GaAlB2N4 (R3m, no. 160), at 6 GPa by DFT-PBEsol (remark: without LO-TO splitting) => ω_max(Γ) 1169 cm-1
Cd3Zn2Se2Te3 (R3m, no. 160) by Stillinger-Weber (force field) (remark: without LO-TO splitting) => ω_max(Γ) 293 cm-1
LaNiGe2 (R-3m) by DFT (LDA) (remark: without LO-TO splitting) => ω_max(Γ) 230 cm-1
In3Ga5P2As6 (R3m), -0.8% biaxial strain in the (0001) plane by DFT-PBEsol (remark: without LO-TO splitting) => ω_max(Γ) 351 cm-1
InAlPSb (Pmm2, no. 25), lattice fixed to that of InGaPSb by DFT-HSE06 (remark: without LO-TO splitting) => ω_max(Γ) 387 cm-1
TaNi (P21/m) by DFT-HSE06 (remark: without LO-TO splitting) => ω_max(Γ) 238 cm-1
MgCd2Zn2S5 (Imm2, no. 44), ε_biax = +0.5% in the (001) plane by DFT-HSE06 (remark: without LO-TO splitting) => ω_max(Γ) 384 cm-1
SbBr3 (antimony tribromide) (P-1, no. 2), at 3 GPa by SevenNet-l3i5+D3(BJ) (machine-learned potential) (remark: without LO-TO splitting) => ω_max(Γ) 189 cm-1